Task: estimate the RPBE at r2SCAN's lattice result for a C(Si)-Cl(C) pair in 4H-SiC (4H structure, net charge +3, Cs-symmetric geometry).
Answer: ⟨d(C–C)⟩ over 3 C neighbors of the defect C 1.528 Å